Calculated properties

| crystal | space group | system | theory | remark | result |
|---|---|---|---|---|---|
| cobalt disilicide | Fm$\bar{3}$m | C atoms randomly occupying interstitial sites, 5.8 per 100 lattice sites, begun on the site that a DFT search chose | r2SCAN on PBEsol geometries | the interstitials may not be on their most stable site | ΔE per interstitial when the relaxation is started instead from the site chosen by a machine-learned potential 0.23 eV; change in energy per interstitial if begun instead near sites of Co, with those atoms pushed between the sites 0.26 eV |
| scandium trialuminide | Pm$\bar{3}$m | H atoms randomly occupying interstitial sites, 5.8 per 100 lattice sites, begun on the site that a DFT search chose | PBEsol | the interstitials may not be on their most stable site | ΔE per interstitial when the relaxation is started instead from the site chosen by a machine-learned potential 0.04 eV |
| nickel monoaluminide | Pm$\bar{3}$m | C atoms randomly occupying interstitial sites, 6.1 per 100 lattice sites, begun on the site that a DFT search chose | r2SCAN on PBEsol geometries | the interstitials may not be on their most stable site; many interstitials left their starting site; a cell changed shape, which a film might not allow; not fully relaxed | ΔE per interstitial when the relaxation is started instead from the site chosen by a machine-learned potential -0.02 eV |